Simulation summary

## CuTiGe (copper titanium germanide) in Pnma, no. 62, (010) face, 5.7 Å film
r2SCAN+SOC results
remark: doubtful: it includes the strain energy of another functional's geometry
surface energy γ: 1.92 J/m^2